DFT results

NbTiGe4 [Amm2] (using the TiNbSi4 cell parameters) was studied in r2SCAN, where its density of states within about 0.2 eV of the Fermi energy equals 0.461 states/eV per atom.

Within LDA, GeS2 [P6222] is found to have an electron band mass of 0.18 m₀.